Simulation summary

Task: estimate the ωB97X-D3(BJ) result for the gas-phase protolysis Ir(C2H4)2Cp + N2H4 → Ir(NH2NH)(C2H4)2 + CpH.
Answer: length of the newly formed Ir–N bond in the first product 2.02 angstrom, MBO of the newly formed Ir–N bond in product 1 1.30, Hirshfeld partial charge on the Ir atom of the first product 0.12 e, new H–C bond length in the second product 1.11 angstrom and MBO(H–C) for the new bond in the second product 0.92

Q: What does ωB97X-D3(BJ) give for gaseous Ir(N2) (name: (dinitrogen)iridium)?
A: The Ir–N interatomic distance (central atom to ligand) is 1.835 angstrom.